Cd2ZnN2 (No. 139), -0.75% axial strain in the [110] direction
functional: DFT-PBEsol
density of states N(E) averaged over approximately EF ± 0.2 eV: 0.096 states/eV per atom
strain energy per atom: 0.203 meV atom⁻¹
tension-positive uniaxial stress: -0.582 GPa

InGa4N3As2 (No. 160)
functional: AM05
density of states N(E) averaged over approximately EF ± 0.2 eV: 0.108 states/eV per atom

L11 PtPd (No. 166), -1% isotropic strain within the (0001) plane
functional: DFT-PBEsol
density of states N(E) averaged over approximately EF ± 0.2 eV: 1.807 states/eV per atom
average Fermi velocity: 3.527 10⁵ m/s
strain energy per atom: 3.616 meV atom⁻¹
average in-plane stress (σxx + σyy)/2 (tensile > 0): -3.949 GPa

VCr2Sn (Fm-3m)
functional: DFT-r2SCAN
remark: doubtful
density of states N(E) averaged over approximately EF ± 0.2 eV: 0.210 states/eV per atom
average Fermi velocity: 2.682 10⁵ m/s
spin polarisation near the Fermi level: -52.84 %
Voigt–Reuss–Hill shear modulus: 90.53 GPa
Hill-averaged Young's modulus: 217.7 GPa
stiffness matrix element C11: 215.4 GPa

TiSi (Cmmm), +2.25% biaxial strain in the (001) plane, other dimensions held
functional: DFT-PBEsol
density of states N(E) averaged over approximately EF ± 0.2 eV: 0.575 states/eV per atom
strain energy per atom: 13.15 meV atom⁻¹
average in-plane stress (σxx + σyy)/2 (tensile > 0): 6.210 GPa

ScZr2C3 (No. 139), +1.5% isotropic strain within the (110) plane
functional: DFT (LDA)
density of states N(E) averaged over approximately EF ± 0.2 eV: 0.330 states/eV per atom
strain energy per atom: 8.036 meV atom⁻¹
average in-plane stress (σxx + σyy)/2 (tensile > 0): 7.105 GPa

Ca2VGeO6 (No. 123)
functional: DFT-PBE
density of states N(E) averaged over approximately EF ± 0.2 eV: 0.197 states/eV per atom
spin polarisation near the Fermi level: 87.16 %
largest local spin magnetic moment μ_spin: 1.073 Bohr magnetons

TaNbS5 (No. 38), at a pressure of 3 GPa
functional: DFT-r2SCAN
density of states N(E) averaged over approximately EF ± 0.2 eV: 0.516 states/eV per atom

Bi2Te3-type In2Te3 (No. 166), +2.4% isotropic strain within the (0001) plane
functional: PBE+D3(BJ)
density of states N(E) averaged over approximately EF ± 0.2 eV: 0.290 states/eV per atom
strain energy per atom: 7.742 meV atom⁻¹
average in-plane stress (σxx + σyy)/2 (tensile > 0): 1.642 GPa

WMoN2 (No. 44), [100] axis strained by +2%, remaining dimensions unchanged
functional: DFT-PBE
density of states N(E) averaged over approximately EF ± 0.2 eV: 0.552 states/eV per atom
average Fermi velocity: 5.562 10⁵ m/s
strain energy per atom: 7.482 meV atom⁻¹
tension-positive uniaxial stress: 11.59 GPa

Cr2HF (No. 115), at a pressure of 6 GPa
functional: DFT (LDA)
remark: not the ground state
density of states N(E) averaged over approximately EF ± 0.2 eV: 1.145 states/eV per atom
largest local spin magnetic moment μ_spin: 0.000 Bohr magnetons

PtCd2 (No. 225)
functional: LDA (VWN)
density of states N(E) averaged over approximately EF ± 0.2 eV: 0.307 states/eV per atom
average Fermi velocity: 10.56 10⁵ m/s

TeMoO6 (No. 123)
functional: DFT-r2SCAN
remark: doubtful
density of states N(E) averaged over approximately EF ± 0.2 eV: 0.047 states/eV per atom

NiCoB2 (No. 11), -1.5% axial strain in the [100] direction
functional: DFT-PBEsol
density of states N(E) averaged over approximately EF ± 0.2 eV: 0.476 states/eV per atom
strain energy per atom: 2.071 meV atom⁻¹
tension-positive uniaxial stress: -5.984 GPa

zinc-blende NbN (F-43m)
functional: AM05
density of states N(E) averaged over approximately EF ± 0.2 eV: 0.692 states/eV per atom
average Fermi velocity: 3.719 10⁵ m/s
energy relative to wurtzite: 45.96 meV atom⁻¹

Ta4InAlC2 (P-6m2)
functional: DFT-PBEsol
density of states N(E) averaged over approximately EF ± 0.2 eV: 0.385 states/eV per atom

RhIrAl2 (No. 123)
functional: DFT-PBE
density of states N(E) averaged over approximately EF ± 0.2 eV: 0.317 states/eV per atom
average Fermi velocity: 4.526 10⁵ m/s

LaNbC2 (No. 123)
functional: DFT-r2SCAN
density of states N(E) averaged over approximately EF ± 0.2 eV: 0.199 states/eV per atom
average Fermi velocity: 4.814 10⁵ m/s

Ru7Rh3 (No. 156), (10-10) biaxial strain, ε∥ = +3%, ε⊥ = 0
functional: DFT-PBEsol
density of states N(E) averaged over approximately EF ± 0.2 eV: 1.056 states/eV per atom
strain energy per atom: 53.15 meV atom⁻¹
average in-plane stress (σxx + σyy)/2 (tensile > 0): 19.86 GPa

ZrNiSi2 (Pmn21), -0.5% biaxial strain in the (010) plane
functional: DFT-PBEsol
density of states N(E) averaged over approximately EF ± 0.2 eV: 0.296 states/eV per atom
strain energy per atom: 0.583 meV atom⁻¹
average in-plane stress (σxx + σyy)/2 (tensile > 0): -1.371 GPa

MnRh6Co (No. 187), -3.6% axial strain in the [1-100] direction
functional: DFT-PBEsol
density of states N(E) averaged over approximately EF ± 0.2 eV: 1.413 states/eV per atom
spin polarisation near the Fermi level: -19.15 %
largest local spin magnetic moment μ_spin: 2.858 Bohr magnetons

TaNb2Ru3 (No. 123), -3.6% isotropic strain within the (100) plane
functional: PW91
density of states N(E) averaged over approximately EF ± 0.2 eV: 1.176 states/eV per atom

Sr2ZrRuO6 (No. 87), -3% isotropic strain within the (001) plane
functional: DFT-r2SCAN
remark: doubtful: the average over energy may be far from the value at the Fermi level itself, and can even change the other way
density of states N(E) averaged over approximately EF ± 0.2 eV: 0.276 states/eV per atom

rock-salt HfN (Fm-3m)
functional: WC
density of states N(E) averaged over approximately EF ± 0.2 eV: 0.311 states/eV per atom
average Fermi velocity: 10.72 10⁵ m/s

CoAgCu2 (No. 12), +2% isotropic strain within the (001) plane
functional: DFT-PBEsol
density of states N(E) averaged over approximately EF ± 0.2 eV: 0.960 states/eV per atom
average Fermi velocity: 2.698 10⁵ m/s
spin polarisation near the Fermi level: -65.55 %
largest local spin magnetic moment μ_spin: 1.598 Bohr magnetons

LiMg2Sn (No. 8), +1.5% [100]/[010] shear strain
functional: DFT (LDA)
density of states N(E) averaged over approximately EF ± 0.2 eV: 0.331 states/eV per atom
average Fermi velocity: 8.954 10⁵ m/s
strain energy per atom: 0.256 meV atom⁻¹
τ: 0.271 GPa

MoN (I4/mmm)
functional: DFT (LDA)
density of states N(E) averaged over approximately EF ± 0.2 eV: 0.435 states/eV per atom
average Fermi velocity: 5.237 10⁵ m/s
ΔE relative to P63mc: 360.4 meV atom⁻¹

hcp Au (P63/mmc), +0.8% biaxial strain in the (11-20) plane
functional: DFT-r2SCAN
remark: doubtful
density of states N(E) averaged over approximately EF ± 0.2 eV: 0.287 states/eV per atom

CoNi2Si6 (I4/mmm), at 3 GPa
functional: DFT-PBE
density of states N(E) averaged over approximately EF ± 0.2 eV: 0.142 states/eV per atom

Fe2Pb (No. 194)
functional: DFT-PBEsol
density of states N(E) averaged over approximately EF ± 0.2 eV: 0.949 states/eV per atom
spin polarisation near the Fermi level: -62.59 %
largest local spin magnetic moment μ_spin: 2.592 Bohr magnetons

ZnPt2In3 (R3m)
functional: SCAN
density of states N(E) averaged over approximately EF ± 0.2 eV: 0.390 states/eV per atom

AgIn (No. 156)
functional: SCAN
remark: doubtful
density of states N(E) averaged over approximately EF ± 0.2 eV: 0.298 states/eV per atom